Calculated properties

- boron diffusing along a symmetric Σ3 (112)[1-10] tilt grain boundary in BCC tungsten: r2SCAN meta-GGA (remark: this method missed its lab check) relative energy of substitutional B, referenced to the most stable B state there 1.55 eV
- bare NiSi(010), in the setting Pnma, whose b is the shortest axis, C atom (bonded to H and 2 C; one of 2 alike) of adsorbed MgCp2 (with a ligand detached from its metal), coverage 0.89 per nm²: RPBE ΔSCF on r²SCAN+rVV10 geometries (remark: not checked against measurements; the thin slab distorts; the surface is metastable, as it has a lower form; partly dissociated, with a bond stretched by over 18%; at best metastable, as a reacted form is lower) core-level C 1s binding-energy shift (relative to C bonded to H, 2 C and Mg in gaseous MgCp2, after adding the adsorbate-free surface's work function) -1.02 eV
- SiH3CH3(ads) → SiH2CH3(ads) + H(ads) on Si-terminated PtSi(011), axes b < a < c, at an F precoverage of 5.1 nm⁻², in-plane cell area 1.58 nm²: harmonic transition-state theory on optB88-vdW//rev-vdW-DF2 (remark: the same calculation in rev-vdW-DF2 missed its lab check on clean surfaces' barriers; it may split as it lands) log10 k_fwd (s⁻¹) at 200 °C 7.7, log10 k_fwd (s⁻¹) at 300 °C 8.4, log10 k_fwd (s⁻¹) at 400 °C 9.0
- FeAl (space group Pm-3m, no. 221), cleavage along the (111) plane, split across an interplanar gap of 0.82 Å, exposing iron on one face and aluminum on the opposite face: r2SCAN meta-GGA (remark: a lower, probably false magnetic state was set aside) broken-bond density 85.9 per nm², P-wave modulus perpendicular to the plane 416 GPa
- bare AlN (10-10) substrate, surface Al atom (bonded to 3 N, and to Cl of the adsorbate; 0.1 Å below the adsorbate-free surface's top heavy atom) beside reacted SiHCl3 (split into Cl2HSi (on Al and N) and Cl (on Al)), adsorbate coverage of 1.08 per nm²: PBEsol ΔSCF on r²SCAN+rVV10 geometries (remark: its lab check passed, but had no case like this; other products may be lower) ΔBE(Al 2p3/2) vs. the substrate peak 0.45 eV
- gaseous SbH2Ph, name: dihydrido(phenyl)antimony: G0W0@ωB97X-D3(BJ)//ωB97X-D3(BJ) (remark: not checked against measurements) ionisation energy of occupied level 8, counted from the highest, degenerate levels grouped 14.6 eV, ionisation energy of occupied level 9, counted from the highest, degenerate levels grouped 15.3 eV, ionisation energy of occupied level 10, counted from the highest, degenerate levels grouped 16.9 eV, ionisation energy of occupied level 11, counted from the highest, degenerate levels grouped 18.2 eV, ionisation energy of occupied level 12, counted from the highest, degenerate levels grouped 19.6 eV, ionisation energy of occupied level 13, counted from the highest, degenerate levels grouped 19.7 eV
- Gd-substituted polar orthorhombic HfO2 with Gd on 6.25% of cation sites and 1.56% of the O sites vacant to compensate it, (111) epitaxial film, biaxial strain of -3%, alloy modelled by one Hf30Gd2O63 SQS, spatially uniform switching by oxygen transit through the metal planes, via Pbcm: r2SCAN meta-GGA (remark: the same calculation in r2SCAN+rVV10 missed its lab check; real films switch at far lower fields) intrinsic coercive field for forward switching, from the steepest slope of the energy path 15.7 MV/cm, intrinsic coercive field from max. dE/dP along the path, backward switching 16.2 MV/cm
- bare Ti(0001) surface, surface Ti atom (bonded to H and 9 Ti, and to 2 O of the adsorbate; 0.1 Å below the adsorbate-free surface's top heavy atom) beside reacted HCOOH (split into CHO2 (on Ti) and H (on Ti)), adsorbate coverage of 0.84 per nm²: r²SCAN on r²SCAN+rVV10 geometries (remark: other products may be lower) Bader effective charge of titanium in the ground state 0.39 e, Q_Bader of Ti (final state, incl. core-hole charge) -0.13 e
- amorphous In-Ga oxide (In:Ga = 2:1), O atom (bonded to 3 In and 1 Ga; 2.79 Å from the defect) at an O vacancy (charge +2; the missing O was bonded to 4 In; nearest metals In at 2.3 Å, In at 2.3 Å, In at 2.5 Å, In at 2.7 Å and Ga at 3.8 Å): r2SCAN meta-GGA (remark: not checked against measurements; a learned potential made the glass; without the cell's charged background, about 0.2 eV higher per unit of positive charge; with the core hole its sign may differ) initial-state O 1s core-level binding energy shift relative to the O average in the defect-free film 0.38 eV, O 1s binding energy shift in the initial-state approximation, relative to the same atom without the defect 0.47 eV
- hydroxylated (-111) surface of monoclinic HfO2 (2.3 terminal OH/nm², 2.3 bridging OH/nm², 2.3 H2O/nm²), N atom (in C8H24N4Ta; bonded to 2 C and Ta; one of 3 alike) of the adsorbed product of the step O-H* + Ta(NMe2)5 → O-Ta(NMe2)4* + HNMe2, adsorbate coverage of 0.76 per nm²: HSE06 ΔSCF on r²SCAN+rVV10 geometries (remark: its lab check passed, but had no case like this; the product may have lower forms) N 1s BE (vs. E_vac of the adsorbate-free surface, one-point calibration to experiment) 402.70 eV
- otherwise H-passivated Si(001)-(2 × 1) surface, reaction Ga(CH3)2* + H* → GaCH3* + CH4(g) (elimination from an adsorbed fragment; the group's CH3 leaves with the other site's H, and its Ga atom bonds to that site) at neighbouring atoms of two dimers in one row (Si-Ga(CH3)2 and Si-H), in-plane supercell area of 2.36 nm²: r²SCAN+rVV10 TS bond length of the new C-H bond 1.48 angstrom, TS bond length of the new Ga-Si bond 2.90 angstrom, TS bond length of the scissile Ga-C bond 2.19 angstrom, TS bond length of the scissile Si-H bond 1.93 angstrom, lower bound on the magnitude of the unstable-mode frequency at the transition state 1313 cm-1
- AuSn (space group P63/mmc), NiAs-type structure, in shear on (10-10) along [-12-10], other stresses relaxed: DFT (PBEsol) (remark: the same calculation in r2SCAN missed its lab check; in r2SCAN an instability sets in before the peak) theoretical strength in shear τth (first local maximum of the Cauchy stress) 3.18 GPa